The reaction Si2H6(g) → Si2H5* + H* (dissociative adsorption) at two top atoms that surface each other across a trough (bare Si and bare Si) on otherwise H-passivated Si(110) surface (1.25 nm² cell) was studied in RPBE//r2SCAN+rVV10 (remark: not checked against measurements), where its adsorption energy before reaction, E(adsorbed) − E(separated) equals 0.17 eV and its reaction energy relative to the separated reactants equals -1.77 eV.